DFT results

Task: estimate the RPBE result for diffusion of the interstitial F along the Σ3 (111)[1-10] symmetric tilt grain boundary in CsCl-type NiAl (remark: not checked against measurements; some host atoms leave their sites in the lowest form).
Answer: segregation energy referenced to the identical defect in bulk NiAl (negative values favor segregation) -1.50 eV